* Pd₂Sn (space group P6̄2m), point defect Vac_{Pd}× (12-fold site), 27-atom host supercell: DFT-PBEsol DOS near EF (about ±0.4 eV) 0.320 states/eV per atom
* Ti3NbMn4 (space group Pmmm), W substituting for Ti (14-fold site), 1 in 12: DFT-r2SCAN DOS near EF (about ±0.4 eV) 0.914 states/eV per atom
* Rh₃Sn (space group I4/mmm), point defect Cd_{Sn}, site fraction 1/8: DFT-r2SCAN DOS near EF (about ±0.4 eV) 1.025 states/eV per atom
* TiAuAl (space group I4mm), point defect In_{Al}, site fraction 1/9: AM05 DOS near EF (about ±0.4 eV) 0.665 states/eV per atom
* CaY₃ (space group P6̄m2), point defect Zr_{Y} (next to 12 Y), site fraction 1/27: DFT-PBEsol DOS near EF (about ±0.4 eV) 1.611 states/eV per atom
* RhGa4Al (space group I4/mcm), Fe substituting for Al, 12.5% Fe: DFT-PBEsol DOS near EF (about ±0.4 eV) 0.377 states/eV per atom, spin polarization around the Fermi energy -3.58 %, net spin magnetic moment per cell 1.72 μB, maximum spin magnetic moment on a single atom 2.117 μB
* Co5Si3 (space group P63/mcm), Fe substituting for Co (8-fold site), 1 in 20: DFT-r2SCAN (remark: doubtful: the cells may be in different spin or electronic states, so their differences needn't come from the stated change) DOS near EF (about ±0.4 eV) 0.522 states/eV per atom, spin polarization around the Fermi energy -45.76 %, net spin magnetic moment per cell 20.33 μB, maximum spin magnetic moment on a single atom 1.663 μB
* ZrNi₆Ge₆ (space group P3̄1m), point defect Zr_{Ge}× (site 1 of 3), 39-atom host supercell: DFT-r2SCAN DOS near EF (about ±0.4 eV) 0.590 states/eV per atom
* TiV3C2Ge2 (space group P3m1): DFT (LDA) DOS near EF (about ±0.4 eV) 0.612 states/eV per atom
* Ti₅Ni₇ (space group P3̄m1), point defect Pd_{Ni} (12-fold site), site fraction 1/21: HSE03 DOS near EF (about ±0.4 eV) 0.908 states/eV per atom
* Ag₂CuAl (space group C2/m): r2SCAN+D3(BJ)-ATM DOS near EF (about ±0.4 eV) 0.296 states/eV per atom
* Au4In3SnSb4 (space group Cm), neutral Sn-on-Sb antisite (site 2 of 4), 36-atom cell: DFT-HSE06 DOS near EF (about ±0.4 eV) 0.326 states/eV per atom
* HfCo₂NiSi₅ (space group P3m1), point defect Nᵢ×, 36-atom host supercell: DFT-PBEsol DOS near EF (about ±0.4 eV) 0.389 states/eV per atom
* HfTi2Ga2 (space group P4/mbm), Hg substituting for Ga, 25% Hg: DFT-HSE06 DOS near EF (about ±0.4 eV) 0.699 states/eV per atom
* Sc3AsTe3 (space group P21/m), Se substituting for As, 1 in 4: AM05 DOS near EF (about ±0.4 eV) 0.247 states/eV per atom
* Ti₄Tl₃InSn₄ (space group Cm): DFT-r2SCAN DOS near EF (about ±0.4 eV) 0.540 states/eV per atom